| compound | space group | case | method | result |
|---|---|---|---|---|
| CrB-type yttrium monosilicide | - | -4.5% strain applied along the [010] axis | CHGNet 0.3.0 (machine-learned potential) | minimum optical phonon frequency ω_min at the Γ point (imaginary modes negative) 79.66 cm^-1 |
| KSrP | F-43m | - | PBEsol | minimum optical phonon frequency ω_min at the Γ point (imaginary modes negative) 132.5 cm^-1; mean high-frequency relative permittivity 5.616; zero-frequency electronic refractive index (directional average) 2.370; double refraction (ne − no) 0.000 |
| AuAlSe2O8 | #12 | - | PBEsol | minimum optical phonon frequency ω_min at the Γ point (imaginary modes negative) -81.73 cm^-1; mean high-frequency relative permittivity 3.317; zero-frequency electronic refractive index (directional average) 1.821 |
| LaH2Br | #166 | - | rVV10 | minimum optical phonon frequency ω_min at the Γ point (imaginary modes negative) 42.78 cm^-1 |
| D022 MoNi3 | - | - | SevenNet-0 (machine-learned potential) | minimum optical phonon frequency ω_min at the Γ point (imaginary modes negative) 162.0 cm^-1 |
| V2MoO8 | #35 | +1% equibiaxial strain in (001) | PBEsol | minimum optical phonon frequency ω_min at the Γ point (imaginary modes negative) -147.0 cm^-1 |
| AgAsO3 | #12 | - | SevenNet-0 (machine-learned potential) | minimum optical phonon frequency ω_min at the Γ point (imaginary modes negative) 55.19 cm^-1 |
| TiIrRhPt | #47 | +1.5% strain applied along the [100] axis | PET-OMAD-S (machine-learned potential) | minimum optical phonon frequency ω_min at the Γ point (imaginary modes negative) 129.0 cm^-1 |